{"compound": "K2PdP2", "space_group": "Cmcm", "method": "r2SCAN+rVV10", "energy separation between the two highest valence bands [eV]": 0.48}
{"compound": "ZnAu2(SO4)4", "space_group": "Fdd2", "method": "r2SCAN meta-GGA", "energy separation between the two highest valence bands [eV]": 0.00}
{"compound": "BeAlH5", "space_group": "C2/c", "method": "r2SCAN meta-GGA", "energy separation between the two highest valence bands [eV]": 0.31}
{"compound": "BaGa2Po4", "space_group": "I422", "method": "r2SCAN+rVV10", "energy separation between the two highest valence bands [eV]": 0.22}
{"compound": "K2TlScCl6", "space_group": "R3", "method": "r2SCAN+rVV10", "energy separation between the two highest valence bands [eV]": 0.82}
{"compound": "Na4BaSb2", "space_group": "R-3m", "method": "r2SCAN+rVV10", "energy separation between the two highest valence bands [eV]": 0.00}
{"compound": "Ba3SrP2N6", "space_group": "P-3m1", "method": "r2SCAN meta-GGA", "energy separation between the two highest valence bands [eV]": 0.09}
{"compound": "CaZn3Sn4O12", "space_group": "Im-3", "method": "r2SCAN meta-GGA", "energy separation between the two highest valence bands [eV]": 0.00}
{"compound": "NaLiY2S4", "space_group": "Imma", "method": "r2SCAN meta-GGA", "energy separation between the two highest valence bands [eV]": 0.00}
{"compound": "Na2BeGeS4", "space_group": "I-4", "method": "r2SCAN meta-GGA", "energy separation between the two highest valence bands [eV]": 0.48}
{"compound": "LaInTe2", "space_group": "Amm2", "method": "r2SCAN+rVV10", "energy separation between the two highest valence bands [eV]": 1.39}
{"compound": "Th2N3H", "space_group": "P3m1", "method": "r2SCAN meta-GGA", "energy separation between the two highest valence bands [eV]": 0.60}
{"compound": "C8H5ClN2O", "space_group": "P2_1/c", "method": "r2SCAN+rVV10", "energy separation between the two highest valence bands [eV]": 0.00}
{"compound": "natisite-type Na2TiGeO5", "method": "r2SCAN meta-GGA", "energy separation between the two highest valence bands [eV]": 0.47}
{"compound": "C10H10F3NO7", "space_group": "P-1", "method": "r2SCAN+rVV10", "energy separation between the two highest valence bands [eV]": 0.00}
{"compound": "Sr3MoO6", "space_group": "C2/m", "method": "r2SCAN meta-GGA", "energy separation between the two highest valence bands [eV]": 0.11}